Q: What does dielectric-dependent r2SCAN hybrid on r2SCAN geometries give for tellurium replacing silicon at the Shockley partial of 90° character in Si in Fd-3m, No. 227 (Burgers vector 1/6⟨112⟩, line along ⟨110⟩, glide plane (111), core structure: glide set, with the double-period reconstruction, one defect per 15.4 Å of line) (remark: the same calculation in r2SCAN missed its lab check)?
A: The binding energy to the dislocation (positive = attractive) for a mid-gap Fermi level, charge state +1 at the core and +2 in the bulk is 0.71 eV.